Al(CH3)2 adsorbed on Al-terminated θ-CuAl2(001) precovered with 2.2 acac per nm² (1.83 nm² cell, acac: acetylacetonate) was studied in rev-vdW-DF2 (remark: the surface itself rearranges; the layer has a lower arrangement that the search missed), where its shortest aluminum-aluminum bond from adsorbate to surface equals 2.68 Å, its r$_{max}$(Al–C), adsorbate-internal bonds equals 1.99 Å and its adsorbate C–H bond length equals 1.10 Å.

adsorbed Al(N(CH$_3$)$_2$)Br$_2$ on the mixed Al–Sc-terminated (111) facet of Al$_3$Sc was studied in rev-vdW-DF2, where its shortest aluminum-aluminum bond from adsorbate to surface equals 2.65 Å, its shortest Al–Sc bond length between adsorbate and surface equals 3.08 Å, its shortest Br–Sc bond length between adsorbate and surface equals 2.82 Å, its shortest N–Al bond length between adsorbate and surface equals 2.09 Å, its r$_{max}$(Al–Br), adsorbate-internal bonds equals 2.40 Å and its adsorbate Al–N bond length equals 1.94 Å.

Al(N(CH$_3$)$_2$)2 adsorbed on the Al-terminated RuAl(100) surface was studied in rev-vdW-DF2, where its shortest aluminum-aluminum bond from adsorbate to surface equals 2.46 Å, its shortest Al–Ru bond length between adsorbate and surface equals 2.58 Å, its shortest N–Al bond length between adsorbate and surface equals 2.11 Å, its adsorbate Al–N bond length equals 1.95 Å and its r$_{max}$(C–N), adsorbate-internal bonds equals 1.48 Å.

Within rev-vdW-DF2, AlHI$_2$ on the Al-terminated (110) surface of Al$_3$Ta is found to have a shortest aluminum-aluminum bond from adsorbate to surface of 2.63 Å, a shortest Al–Ta bond length between adsorbate and surface of 2.69 Å, a shortest H–Al bond length between adsorbate and surface of 1.77 Å, a shortest I–Al bond length between adsorbate and surface of 2.92 Å, an adsorbate Al–H bond length of 1.77 Å and an adsorbate Al–I bond length of 2.66 Å.